Formula, Symmetry, Method, Elastic shear modulus [GPa], Young's modulus (Y) [GPa]
monoclinic Cu16Ta3Nb12WO48, #3, DFT-r2SCAN, 28, 72
tetragonal RuIr2Zn9, #139, DFT-r2SCAN, 65, 172
monoclinic CaMgAl2Si2N6, #7, DFT-r2SCAN, 108, 273
hexagonal RbHf5N6, #194, DFT-r2SCAN, 105, 266
Ti9Ta11Ge8C16, R-3m, DFT-r2SCAN, 139, 344
Mg6B14O26(SO4), R3, DFT-PBEsol, 93, 230
CsCuHfS3, P21/m, DFT-r2SCAN, 24, 60
orthorhombic Li2BeS2, #72, DFT-r2SCAN, 26, 65
monoclinic Hf2Sn, #12, DFT-r2SCAN, 52, 136
hexagonal Ta4Mo3PtC2N4, #187, DFT-PBEsol, 194, 489
orthorhombic TaSi2P2SeS, #62, DFT-r2SCAN, 24, 58
orthorhombic palladium dioxide, #62, r²SCAN+rVV10, 56, 145
orthorhombic LiCdInI4, #62, DFT-r2SCAN, 7, 17
monoclinic ordered In0.5GaAl0.5O3, #12, DFT-r2SCAN, 73, 193
trigonal Zr25Pd3Ge12, #162, DFT-r2SCAN, 64, 164
rhombohedral ThHf2N2, #166, DFT-r2SCAN, 108, 268
cubic Pb7InTe8, #225, r²SCAN+rVV10, 24, 60
tetragonal ordered CdSe0.25S0.75, #121, DFT-r2SCAN, 17, 45
hexagonal Nb4Mo10P7S14, #173, r²SCAN+rVV10, 41, 104
triclinic Bi2HgO4, #2, r²SCAN+rVV10, 20, 51
orthorhombic Ta2WC3, #62, DFT-r2SCAN, 242, 591
tetragonal CuAl2SbTe2, #119, r²SCAN+rVV10, 28, 73
orthorhombic Sc2Zr3Ge5, #63, DFT-r2SCAN, 66, 166
Zr2FeAl3, R-3m, DFT-r2SCAN, 86, 209
TlSiTe2, P-421c, r²SCAN+rVV10, 10, 26
rhombohedral CdInPSe, #160, r²SCAN+rVV10, 24, 63
ErRh3Ge2, Imma, DFT-r2SCAN, 84, 215
orthorhombic ZrRhSb, #62, DFT-r2SCAN, 64, 169
cubic Na2LiSb, #216, r²SCAN+rVV10, 16, 40
rhombohedral Ge17Te2, #166, r²SCAN+rVV10, 45, 110
monoclinic Tl3PmCl6, #14, r²SCAN+rVV10, 6, 16
rhombohedral CoAu7Bi6Sb10, #148, DFT-r2SCAN, 29, 77